First-principles data

r²SCAN predicts that BaBiCu (11-20) in P-6m2, #187 (6.9 Å film) has a mean nearest-neighbor separation of 2.861 Å, a separation of the film's two opposite outermost atomic planes of 4.947 Å and a shortest interatomic distance d_min of 2.568 Å. GGA-PBEsol predicts that the (100) surface of MgLaSn in P4/nmm (18.4 Å film) has a DOS within ~0.2 eV of EF of 0.866 states/eV per atom. HSEsol predicts that NaRbSe (100) in P4/nmm, #129 (7.2 Å film) (remark: doubtful: it includes the strain energy of another functional's geometry) has a γ_surf of 0.38 J/m². HSE gives the (010) surface of CoAsS in Pca21 (5.5 Å film) an EA of 4.36 eV. HSE predicts that Mg3Rh2RuSn3 (10-10) in P-62m, #189 (19.5 Å film) has a calculated E_gap of 0.00 eV. GGA-PBEsol gives the neutral point defect Ti_Rh in Rh3Ti4 in R-3, #148 (28-atom cell, Rh-rich) a formation enthalpy of 2.31 eV. PBEsol+DMFT predicts that AsBaPd (11-20) in P-6m2, #187 (6.5 Å film) has a largest screened d-shell local moment in the paramagnetic phase of 0.044 μB, a max. instantaneous d moment of 0.695 μB and a m*/m_band of 1.007. GGA-PBEsol predicts that Al2BaSn2 (100) in I4/mmm, #139 (9.3 Å film) has a γ_surf of 0.60 J/m². r²SCAN predicts that the point defect Li_Cu (site 3 of 8) in Cu19Pd in P4/mmm, #123 (2.63% Li) (remark: doubtful: differences from other cells or methods may come from unequal k-meshes, smearings or other settings) has an a-axis length of 3.611 Å and a length of lattice vector c of 17.86 Å. GGA-PBEsol gives the point defect Br_O in hexagonal perovskite BaNiO3 (5.56% Br) a M_tot per cell of 1 μB and a largest single-site spin moment (m_max) of 0.300 μB. HSE gives CrNiP (010) in Pnma, #62 (5.2 Å film) (remark: not the ground state) a DOS within ~0.2 eV of EF of 0.253 states/eV per atom, an electron spin polarization in an energy window around EF of 1.73 % and a largest single-site spin moment (m_max) of 3.426 μB. r²SCAN+D4 predicts that the neutral point defect V_Bi (site 1 of 2) in Bi5Ca8S in I-4, #82 (28-atom cell) (remark: doubtful: the average over energy may be far from the value at the Fermi level itself, and can even change the other way) has a DOS within ~0.4 eV of EF of 0.105 states/eV per atom. DFT-LDA predicts that Ag3Cu2 (110) in I4/mmm, #139 (4.0 Å film) has a calculated E_gap of 0.00 eV. PET-OMat-S (machine-learned potential) predicts that the point defect S_Te (site 3 of 4) in ordered Hg0.4Zn0.6Se0.2Te0.8 in Cm, #8 (1 in 12) has a substitutional energy of -0.09 eV. SG4 predicts that PdTa5W4 (110) in P4/mmm, #123 (9.1 Å film) (remark: doubtful: it includes the strain energy of another functional's geometry) has a γ_surf of 2.98 J/m². GGA-PBEsol predicts that ordered Zr1.5Ti0.5V3Ir in R3m, #160 has an E_f of -0.42 eV atom⁻¹. r²SCAN gives GeMoZr in Pnma, #62 an atomic volume of 17.5 A^3/atom. r²SCAN predicts that ordered In0.8Ga0.2Te (010) in Immm, #71 (12.3 Å film) has a work function Φ of 4.46 eV. r²SCAN gives Fe15Ni in Pm-3m a DOS within ~0.4 eV of EF of 0.650 states/eV per atom, an electron spin polarization in an energy window around EF of -56.51 % and a largest single-site spin moment (m_max) of 2.832 μB. r²SCAN gives PdSi2Zr2 (100) in Immm, #71 (7.6 Å film) a work function Φ of 3.84 eV. BLYP predicts that the point defect Pt_In in AsIn (1 in 16) (remark: doubtful: it includes the strain energy of another functional's geometry) has a substitutional energy of 1.19 eV. r²SCAN predicts that a neutral S-on-Se antisite (next to 1 Pt and 2 Sn) in a sheet of SnPtS2Se2 (36-atom cell) (remark: doubtful) has an IP of 5.83 eV. GGA-PBEsol gives Ir3MgV2 (110) in P4/mmm, #123 (9.9 Å film) a calculated E_gap of 0.00 eV. r²SCAN+D3(BJ) gives AlCuGa in P4/nmm, #129 an E_f of -0.15 eV atom⁻¹.